{"compound": "Al4NiRh3", "space_group": "I4/mmm", "method": "the RPA on formation and cohesion (on r2SCAN's orbitals)", "RPA energy of formation ΔEf [eV atom⁻¹]": -0.94, "RPA cohesive energy [eV atom⁻¹]": 5.21}